Computed values

When hexagonal Eu(SH)Br (P6_3mc) is calculated with hybrid DFT (HSE06), the theoretical E_gap is 2.81 eV. When triclinic AuPuF6 (P-1) is calculated with hybrid DFT (HSE06), the theoretical E_gap is 2.48 eV. We ran hybrid DFT (HSE06) on triclinic CoSb3(PO4)6 (P1) and found that its theoretical E_gap is 3.48 eV. When orthorhombic MnSbO4 (Cmmm) is calculated with r2SCAN+U+rVV10, the theoretical E_gap is 1.83 eV. When monoclinic Cs2Hg2UBr6 (C2/m) is calculated with hybrid DFT (HSE06), the theoretical E_gap is 2.54 eV. When TlMgFeCl5 (C2/c) is calculated with hybrid DFT (HSE06), the theoretical E_gap is 3.65 eV. We ran hybrid DFT (HSE06) on cubic Ba4Bi3InO12 (Im-3m) and found that its theoretical E_gap is 0.00 eV. We ran hybrid DFT (HSE06) on orthorhombic LiMnCrO4 (Imma) and found that its theoretical E_gap is 2.71 eV. We ran hybrid DFT (HSE06) on rhombohedral indium fluoride (InF3) (R-3c) and found that its theoretical E_gap is 6.46 eV. In experiments on it, the band gap is 8.2 eV. We ran hybrid DFT (HSE06) on KBaPdH3 (P63/mmc) and found that its theoretical E_gap is 2.25 eV. When triclinic C16H12NiO12 (P-1) is calculated with hybrid DFT (HSE06), the theoretical E_gap is 2.86 eV. We ran hybrid DFT (HSE06) on Cu13CrGe3S16 (P-43n) and found that its theoretical E_gap is 0.00 eV.